First-principles data

According to PET-MAD (a learned potential), B migration along Si²⁺-O-Si³⁺ at a rough Si(001)/SiO2 interface under +6.0% strain (across site 31, Si-O-Si angle 172°) has an energy change in the hop of 0.643 eV and a migration barrier of 1.54 eV.

At the PET-MAD (a learned potential) level, the Si⁰–Si³⁺–O pathway for silicon migration in model A of the Si(001)–SiO2 interface (case 1: r_Si–Si = 2.39 Å, θ_Si–O–Si = 118°) strained by +4.2% shows an energy change in the hop of 1.76 eV and a migration barrier of 1.86 eV.

According to HSE06 (CP2K, on a learned potential's structure), C moving between two O atoms bonded to the same Si⁴⁺ at the Si(001)/SiO2 interface (model A, around site 28, with Si–O–Si angles of 148° and 148°) has an energy change in the hop of -0.809 eV and a migration barrier of 2.06 eV.

According to r2SCAN (VASP, relaxed), oxygen diffusion along O–Si⁴⁺–O around site 113 in a-SiO2 with an O vacancy (Si–O–Si bond angles of 148° and 147°) has an energy change in the hop of -0.393 eV and a migration barrier of 1.41 eV.

According to PET-MAD (a learned potential), an atom of germanium moving across linkage 25 (Si²⁺-O-Si⁴⁺, bond angle of 148 degrees) in model A of the interface between Si(001) and SiO2 has an energy change in the hop of 0.762 eV and a migration barrier of 1.28 eV.

According to PET-MAD (a learned potential), Ar hopping along Si⁰-Si³⁺-O at a thick Si(001)/SiO2 interface, model F (entry 7: Si-Si 2.35 Å, Si-O-Si 131°) has an energy change in the hop of -0.473 eV and a migration barrier of 0.115 eV.

According to PET-MAD (a learned potential), S hopping along Si¹⁺-O-Si³⁺ at a Si(110)/SiO2 interface, model C (across 27: Si-O-Si 143°) at -7.0% strain has an energy change in the hop of 0.00208 eV and a migration barrier of 0.462 eV.